DFT results

Within PBEsol, AsMgSbZn₂ (space group C2/m, no. 12) is found to have a density of 5.580 g/cm³, a mean distance to the nearest neighbour of 2.613 Å, a lattice constant a of 15.62 Å, a lattice constant b of 4.158 Å, a lattice constant c of 7.261 Å and a β of the conventional cell of 117.4 °.

Within r2SCAN, AlIrMnPt (space group F-43m, no. 216) is found to have a density of 13.75 g/cm³, a mean distance to the nearest neighbour of 2.640 Å, a lattice constant a of 6.097 Å and a mean distance from the Ir site to its 8 nearest neighbours of 2.640 Å.